Calculated properties

According to r²SCAN+rVV10, ZrNbSe2Te2 (P3m1) has a volume of 26.2 Å³/atom.
According to SG4, CdPbTe2 (P4/mmm) has a volume of 29.9 Å³/atom.
At the SevenNet-l3i5 (machine-learned potential) level, GdCuO2 (P63/mmc) shows a volume of 16.4 Å³/atom.
At the PBEsol level, Ga3AlBAs5 (R3m) shows a volume of 20.9 Å³/atom.
At the GFN1-xTB (tight binding) level, SnGe3Si6 (Imm2) shows a volume of 23.5 Å³/atom.
At the PBEsol level, CaNiO2 (P4/mmm) (external pressure of 8 GPa) shows a volume of 10.6 Å³/atom.
According to r2SCAN, TaSi3C4 (R3m) has a volume of 11.3 Å³/atom.
According to EAM (force field), CoPtCu5 (R3m) ((0001)-plane biaxial strain: +2.4%) has a volume of 12.4 Å³/atom.
According to r2SCAN, Pt7Pd2 (P-62m) has a volume of 15.4 Å³/atom.
At the PBEsol level, Ru3CuCo3 (R3m) shows a volume of 11.9 Å³/atom.
At the PET-OMat-S (machine-learned potential) level, Rb2InAsBr6 (R-3) shows a volume of 37.6 Å³/atom.
According to vdW-DF2, Ta2ReS2Se4 (P3m1) has a volume of 24.0 Å³/atom.
According to EAM (force field), TaPt6Pb (Cmmm) (Cmmm atomic arrangement) (remark: doubtful: it relaxed to a cell whose proportions differ from the given one's by over 8%) has a volume of 17.7 Å³/atom.
At the vdW-DF2 level, RuSe4 (C2/m) shows a volume of 24.6 Å³/atom.
At the r2SCAN level, Sc3Se2S2 (C2/m) (+1% uniaxial strain parallel to [010]) shows a volume of 22.4 Å³/atom.
According to r2SCAN, SnGe3Se4 (I4/mmm) has a volume of 23.5 Å³/atom.